Computed values

DFT (PBE) gives the (10-10) ordered Zr0.5Ti0.5N surface [No. 166] (t_film = 3.6 Å) a work function of 2.13 eV.